Computed values

r²SCAN run on cubic TaW(211) surface (Pm-3m, #221) finished: E_vac − E_F = 4.10 eV
r²SCAN run on monoclinic Fe8In2Si(100) surface (C2/m, #12) finished: E_vac − E_F = 4.25 eV